Simulation summary

[PET-OMat-S (machine-learned potential)] Fe3Ga (space group No. 71): lowest optical phonon at the zone centre (negative if imaginary) = 152.2 cm⁻¹
[r2SCAN] TiRhCuGa (space group No. 216), (111) biaxial strain, ε = -1.2%: lowest optical phonon at the zone centre (negative if imaginary) = 111.7 cm⁻¹
[CHGNet 0.3.0 (machine-learned potential)] Pt3Al (space group No. 221), (110) biaxial strain, ε = +1.6%: lowest optical phonon at the zone centre (negative if imaginary) = 48.53 cm⁻¹
[rVV10] F (space group R-3m): lowest optical phonon at the zone centre (negative if imaginary) = 58.49 cm⁻¹
[PBEsol] Ra2YMoO6 (space group Fm-3m), +1.5% biaxial strain in the (001) plane, other dimensions held: lowest optical phonon at the zone centre (negative if imaginary) = 78.52 cm⁻¹
[r²SCAN+D3(BJ)] Pt2Se3Te (space group No. 156), uniaxial strain ε = +1% along [1-100]: lowest optical phonon at the zone centre (negative if imaginary) = 34.40 cm⁻¹
[r2SCAN] GeBiF5 (space group No. 15), cell parameters taken from SnBiF5 (remark: doubtful: it relaxed to a cell whose proportions differ from the given one's by over 8%): lowest optical phonon at the zone centre (negative if imaginary) = -208.7 cm⁻¹, mean electronic relative permittivity = 2.786, long-wavelength refractive index (mean over directions) = 1.669
[PBEsol] AgPdZn2 (space group No. 123): lowest optical phonon at the zone centre (negative if imaginary) = 66.85 cm⁻¹